DFT results

## Ge4SSe3 (Pm, no. 6), +1% isotropic strain within the (001) plane
HSE06@PBE results
calculated smallest direct gap: 1.615 eV

## MgZn4S3Se2 (R3m, no. 160), -1.2% [1-100] uniaxial strain
PBE results
hole mass (harmonic mean over directions): 0.391 m_e
energy relative to the unstrained cell: 0.752 meV/atom
uniaxial stress, positive in tension: -0.891 GPa

## TaNbV2O10 (Pm, no. 6), at a pressure of 5 GPa
HSE03 results
calculated smallest direct gap: 2.872 eV

## B2NP (P-6m2)
mBJ results
remark: doubtful
hole mass (harmonic mean over directions): 0.160 m_e

## K6ZnSe4 (P63mc), at 0.5 GPa
r2SCAN results
hole mass (harmonic mean over directions): 1.156 m_e

## ReIrCu2N6 (R-3), at 16 GPa
PET-OMat-S (machine-learned potential) results
volume: 9.9 Å³/atom

## Fe2PtNi (R3m)
PBEsol results
formation energy: 0.03 eV/atom

## BeZnS2 (P3m1, no. 156), -1.5% isotropic strain within the (0001) plane
MACE-MPA-0 (machine-learned potential) results
volume: 16.9 Å³/atom